| formula | symmetry | theory | density of states within about 0.2 eV of the Fermi energy [states/eV per atom] | spin polarisation near the Fermi level [%] | maximum local spin moment [μB] |
|---|---|---|---|---|---|
| TiMoNi4Ag2 | P-4m2 | DFT-r2SCAN | 0.692 | 79.05 | 2.011 |